First-principles data

gaseous InH2Br, name: bromodihydridoindium
functional: binary-encounter-Bethe (BEB) theory on Hartree-Fock orbitals with an ωB97M-V threshold
remark: not checked against measurements
electron-impact total ionization cross section (TICS) at 12 eV: 0.496 Å²
electron-impact total ionization cross section (TICS) at 15 eV: 2.03 Å²
electron-impact total ionization cross section (TICS) at 20 eV: 4.30 Å²
electron-impact total ionization cross section (TICS) at 30 eV: 6.83 Å²
electron-impact total ionization cross section (TICS) at 50 eV: 8.70 Å²
electron-impact total ionization cross section (TICS) at 70 eV: 8.91 Å²